Calculated properties

Ru2P (Pnma), (010) surface, 7.7 Å film by DFT-PBE -> average DOS within approximately ±0.2 eV of the Fermi level 1.102 states/eV per atom
NiPt (R3̄m, no. 166), (112̄0) slab, thickness t = 6.7 Å by revPBE -> average DOS within approximately ±0.2 eV of the Fermi level 1.603 states/eV per atom, spin polarisation near the Fermi level -65.88 %, highest spin magnetic moment among all atomic sites 0.902 μB
titanium(II) selenide (Pnma, no. 62), (1 0 0) slab, thickness t = 12.8 Å by RPBE (remark: doubtful: the cells may differ in a second way, such as a distortion that only some of them made, so their differences needn't come from the stated change) -> average DOS within approximately ±0.2 eV of the Fermi level 0.916 states/eV per atom
Fe₄Ni (C2/m, no. 12), (1 0 0) slab, thickness t = 11.5 Å by revPBE -> average DOS within approximately ±0.2 eV of the Fermi level 0.944 states/eV per atom, spin polarisation near the Fermi level -57.13 %, highest spin magnetic moment among all atomic sites 2.931 μB
CoPd (C2/m), (001) surface, 8.7 Å film by BLYP -> average DOS within approximately ±0.2 eV of the Fermi level 1.298 states/eV per atom, spin polarisation near the Fermi level -79.86 %, highest spin magnetic moment among all atomic sites 1.920 μB
TaMoGe₂Si₂, thin (100)-oriented layer, thickness ≈ 8 Å, indices referred to the ordered cell, C substituted for the outermost Ge by SCAN -> average DOS within approximately ±0.2 eV of the Fermi level 0.454 states/eV per atom
Ni2MnIn (Fm-3m), (110) surface, 6.4 Å film by DFT-PBE -> average DOS within approximately ±0.2 eV of the Fermi level 0.736 states/eV per atom, spin polarisation near the Fermi level -20.21 %, highest spin magnetic moment among all atomic sites 3.698 μB
GaTaTe4 (P2/m) by DFT-r2SCAN -> average DOS within approximately ±0.2 eV of the Fermi level 0.447 states/eV per atom
NiCuAl (F4̄3m, no. 216), (1 1 0) slab, thickness t = 5.9 Å by DFT (LDA) -> average DOS within approximately ±0.2 eV of the Fermi level 0.357 states/eV per atom
TiPtGe₂ (Pmc2₁, no. 26), (0 1 0) slab, thickness t = 12.9 Å by DFT-PBE -> average DOS within approximately ±0.2 eV of the Fermi level 0.765 states/eV per atom
hafnium monosilicide, thin (100)-oriented layer, ca. 10 Å thick by DFT-r2SCAN -> average DOS within approximately ±0.2 eV of the Fermi level 0.456 states/eV per atom
YCI (C2/m, no. 12), 2D slab, 1 ML by optB88-vdW -> average DOS within approximately ±0.2 eV of the Fermi level 0.307 states/eV per atom
LuHf2Zr (P-6m2), (11-20) surface, 4.8 Å film by DFT-PBE -> average DOS within approximately ±0.2 eV of the Fermi level 1.499 states/eV per atom
rock salt scandium monophosphide (Fm3̄m, no. 225), (0 0 1) slab, thickness t = 13.3 Å by DFT (LDA) -> average DOS within approximately ±0.2 eV of the Fermi level 0.134 states/eV per atom
Cd3SSe2 (P-3m1), (10-10) surface, 10.2 Å film by DFT-PBEsol -> average DOS within approximately ±0.2 eV of the Fermi level 0.074 states/eV per atom
diplatinum silicide (I4/mmm, no. 139) by DFT-PBEsol -> average DOS within approximately ±0.2 eV of the Fermi level 0.248 states/eV per atom, average band velocity magnitude at EF 10.51 10⁵ m/s
manganese disulphide (Fd3̄m, no. 227), (0 0 1) slab, thickness t = 4.7 Å by DFT-PBEsol -> average DOS within approximately ±0.2 eV of the Fermi level 0.538 states/eV per atom, spin polarisation near the Fermi level -6.66 %, highest spin magnetic moment among all atomic sites 1.545 μB
InAlNSb (P3m1, no. 156), (112̄0) slab, thickness t = 5.8 Å by WC (remark: doubtful) -> average DOS within approximately ±0.2 eV of the Fermi level 0.097 states/eV per atom
elemental rhodium, (1 1 1) slab, thickness t = 10.9 Å by rSCAN -> average DOS within approximately ±0.2 eV of the Fermi level 1.524 states/eV per atom
indium metal (R3̄m, no. 166) by PW91 -> average DOS within approximately ±0.2 eV of the Fermi level 0.421 states/eV per atom, average band velocity magnitude at EF 14.53 10⁵ m/s
B2 CoFe, (1 1 0) slab, thickness t = 10.1 Å by DFT-PBE -> average DOS within approximately ±0.2 eV of the Fermi level 0.646 states/eV per atom, spin polarisation near the Fermi level -48.76 %, highest spin magnetic moment among all atomic sites 2.895 μB
CoSi2, (110) film, about 11 Å thick by DFT-PBEsol -> average DOS within approximately ±0.2 eV of the Fermi level 0.453 states/eV per atom
PtNiAl₂ (Pmmm, no. 47), (1 1 0) slab, thickness t = 4.2 Å by DFT-PBEsol (remark: doubtful) -> average DOS within approximately ±0.2 eV of the Fermi level 0.592 states/eV per atom
Cu₂TlTe₂ (I4/mmm, no. 139), (1 0 0) slab, thickness t = 3.9 Å by DFT-PBEsol -> average DOS within approximately ±0.2 eV of the Fermi level 0.471 states/eV per atom
NbWS2Se2 (Cm), sheet, 2 layers by PBE+D3(BJ) -> average DOS within approximately ±0.2 eV of the Fermi level 0.545 states/eV per atom
ZrV₂CN₂ (P3m1, no. 156) by DFT-r2SCAN -> average DOS within approximately ±0.2 eV of the Fermi level 0.628 states/eV per atom
HfGa (P-6m2) by RPBE -> average DOS within approximately ±0.2 eV of the Fermi level 1.043 states/eV per atom, average band velocity magnitude at EF 3.957 10⁵ m/s
tungsten(IV) telluride (Pmn2₁, no. 31), 2D slab, 3L by PBE+D3(BJ) -> average DOS within approximately ±0.2 eV of the Fermi level 0.207 states/eV per atom
4H-niobium(IV) selenide, 2D slab, 4L by DFT (LDA) -> average DOS within approximately ±0.2 eV of the Fermi level 0.874 states/eV per atom
GeSiP2 (Cm), (010) surface, 5.2 Å film by BLYP -> average DOS within approximately ±0.2 eV of the Fermi level 0.498 states/eV per atom
alpha-hafnium metal, (101̄0) slab, thickness t = 8.3 Å by DFT-PBE -> average DOS within approximately ±0.2 eV of the Fermi level 1.325 states/eV per atom
ScB2, (11-20) film, about 8 Å thick, with Zr for the outermost Sc by DFT-r2SCAN -> average DOS within approximately ±0.2 eV of the Fermi level 0.431 states/eV per atom